ωB97M-V//ωB97X-D3(BJ) gives gaseous MnF (name: manganese monofluoride) a ΔE for cation relaxation from the neutral equilibrium structure of -0.12 eV and a ΔE for anion relaxation from the neutral equilibrium structure of -0.03 eV.